r²SCAN-D4//ωB97X-D3(BJ) run on gas-phase dissociative electron attachment e⁻ + Ga(CH2tBu)Cl2 → Ga(CH2tBu)Cl + Cl⁻ (remark: not checked against measurements) finished: thermodynamic energy threshold E_thr at 0 K = 0.74 eV
ωB97M-V//ωB97X-D3(BJ) run on formation of the C2H4⁺ fragment ion via e⁻ + Co(C2H4) → Co + C2H4⁺ + 2e⁻ in the gas phase (remark: not checked against measurements; unsure, as CCSD(T) disagrees; a ground state's spin is unsure; spin-contaminated) finished: thermodynamic energy threshold E_thr at 0 K = 11.04 eV
PBE0-D3(BJ)//ωB97X-D3(BJ) run on gas-phase dissociative ionization e⁻ + 1-C4H8 → CH2CHCH2CH2⁺ (rearranged) + H + 2 e⁻, parent molecule: 1-butene finished: thermodynamic energy threshold E_thr at 0 K = 10.79 eV
r²SCAN-D4//ωB97X-D3(BJ) run on formation of the TaCl4⁺/GeH3⁻ ion pair in electron collisions with free Ta(GeH3)Cl4 molecules (remark: not checked against measurements) finished: thermodynamic energy threshold E_thr at 0 K = 7.24 eV
B2GP-PLYP-D3(BJ)//ωB97X-D3(BJ) run on gas-phase dissociative electron attachment e⁻ + Pt(CO)3(NH3) → Pt(CO)2(NH3)⁻ (as loosely held pieces) + CO (remark: not checked against measurements) finished: thermodynamic energy threshold E_thr at 0 K = 0.15 eV
B2GP-PLYP-D3(BJ)//ωB97X-D3(BJ) run on electron-impact cracking of ScF3 gas to ScF2⁺ + F + 2e⁻ (remark: not checked against measurements) finished: thermodynamic energy threshold E_thr at 0 K = 13.84 eV
B2GP-PLYP-D3(BJ)//ωB97X-D3(BJ) run on gas-phase dissociative ionization e⁻ + BCl2(OtBu) → BCl2⁺ + OtBu + 2 e⁻ (remark: not checked against measurements) finished: thermodynamic energy threshold E_thr at 0 K = 13.14 eV
PBE0-D3(BJ)//ωB97X-D3(BJ) run on the gas-phase dissociative ionization e⁻ + Al(OH)2 → Al(OH)⁺ + OH + 2 e⁻ (remark: not checked against measurements) finished: thermodynamic energy threshold E_thr at 0 K = 12.25 eV
CCSD(T)//ωB97X-D3(BJ) run on dissociative electron attachment to gas-phase Au(PF3) giving Au⁻ + PF3 (remark: not checked against measurements) finished: thermodynamic energy threshold E_thr at 0 K = -1.53 eV
ωB97M-V//ωB97X-D3(BJ) run on the gas-phase dissociative electron attachment e⁻ + ZrCl3(OtBu) → ZrCl3 + OtBu⁻ (remark: not checked against measurements) finished: thermodynamic energy threshold E_thr at 0 K = 3.36 eV
CCSD(T)//ωB97X-D3(BJ) run on dissociative attachment process e + CHF2O → O⁻ + CHF2 in the gas phase, parent molecule: difluoromethoxy radical (remark: not checked against measurements) finished: thermodynamic energy threshold E_thr at 0 K = 2.80 eV
CCSD(T)//ωB97X-D3(BJ) run on gas-phase dissociative electron attachment e⁻ + TiMeCl3 → TiMeCl2⁻ + Cl (remark: not checked against measurements; some of this molecule's thresholds have a large triples correction) finished: thermodynamic energy threshold E_thr at 0 K = 2.88 eV
B2GP-PLYP-D3(BJ)//ωB97X-D3(BJ) run on ion-pair production in the gas phase (e + ScCl2 → ScCl⁺ + Cl⁻ + e) (remark: not checked against measurements) finished: thermodynamic energy threshold E_thr at 0 K = 7.96 eV
r²SCAN-D4//ωB97X-D3(BJ) run on the gas-phase dissociative ionization e⁻ + PO2F → POF⁺ + O + 2 e⁻ (remark: not checked against measurements) finished: thermodynamic energy threshold E_thr at 0 K = 16.52 eV
r²SCAN-D4//ωB97X-D3(BJ) run on dissociative electron ionisation of isolated InF3(C2H4) (products: InF3, C2H4⁺, 2 e⁻) (remark: not checked against measurements) finished: thermodynamic energy threshold E_thr at 0 K = 10.97 eV
CCSD(T)//ωB97X-D3(BJ) run on the gas-phase dissociative ionization e⁻ + CdI2 → CdI⁺ + I + 2 e⁻ (remark: not checked against measurements) finished: thermodynamic energy threshold E_thr at 0 K = 10.93 eV
ωB97M-V//ωB97X-D3(BJ) run on ion-pair production in the gas phase (e + CaI2 → CaI⁺ + I⁻ + e) (remark: not checked against measurements) finished: thermodynamic energy threshold E_thr at 0 K = 6.66 eV
PBE0-D3(BJ)//ωB97X-D3(BJ) run on gas-phase ion-pair formation e⁻ + C5Me5 → C9H12⁺ (SMILES CC1=C(C)C(C)=C(C)[C]1) + CH3⁻ + e⁻, parent molecule: pentamethylcyclopentadienyl radical (remark: not checked against measurements; a ground state's spin is unsure) finished: thermodynamic energy threshold E_thr at 0 K = 11.57 eV
r²SCAN-D4//ωB97X-D3(BJ) run on gas-phase dissociative electron attachment e⁻ + GeCl3(SMe) → GeCl2(SMe)⁻ + Cl (remark: not checked against measurements) finished: thermodynamic energy threshold E_thr at 0 K = 0.48 eV
PBE0-D3(BJ)//ωB97X-D3(BJ) run on the gas-phase dissociative ionization e⁻ + CHF2CN → CHFCN⁺ + F + 2 e⁻, parent molecule: difluoroacetonitrile finished: thermodynamic energy threshold E_thr at 0 K = 14.31 eV
CCSD(T)//ωB97X-D3(BJ) run on gas-phase dissociative electron attachment e⁻ + SnH2Ph → SnHPh⁻ + H (remark: not checked against measurements) finished: thermodynamic energy threshold E_thr at 0 K = 0.66 eV
ωB97M-V//ωB97X-D3(BJ) run on the gas-phase dissociative electron attachment e⁻ + MgBr(OH) → MgBr + OH⁻ (remark: not checked against measurements) finished: thermodynamic energy threshold E_thr at 0 K = 2.94 eV
PBE0-D3(BJ)//ωB97X-D3(BJ) run on gas-phase dissociative ionization e⁻ + SnMe3(GeH3) → SnMe2(GeH3)⁺ + CH3 + 2 e⁻ (remark: not checked against measurements) finished: thermodynamic energy threshold E_thr at 0 K = 9.23 eV
r²SCAN-D4//ωB97X-D3(BJ) run on CH3⁻ + F dissociation channel of electron attachment to an isolated CH3F molecule (remark: not checked against measurements) finished: thermodynamic energy threshold E_thr at 0 K = 4.65 eV